DFT results

DD-PBE0 predicts that a peroxide O-O bond arising from self-trapping of holes (net charge +2) in low-density InGaZnO4 glass (ρ = 5.53 g·cm⁻³) (on atoms within a few Å of an O site at the top of the valence band, originally bonded to Ga at 1.83 Å, Zn at 1.90 Å, Zn at 1.91 Å) (remark: a learned potential made the glass; not checked against measurements, and a related check on crystals missed; a single hole may be bound too weakly; one site in one model) has an effective correlation energy U of -0.42 eV.

ωB97M-V//r²SCAN+rVV10 gives tricarbonyl(trimethylenemethane)ruthenium adsorbed on a full inhibitor layer of bis(dimethylamino)dimethylsilane (bound by SiMe2(NMe2)2 + H* → SiC4H12N* + C2H7N; 0.7 per nm²) on methyl-functionalized amorphous SiO2 (model of SiOCH) with 2.8 Si-CH3/nm² and 1.4 OH/nm² (1.45 nm² cell) (remark: not checked against measurements; one patch of a glass that a learned potential made; the slab may have a lower form) a molecular adsorption energy (negative if bound) of -0.62 eV.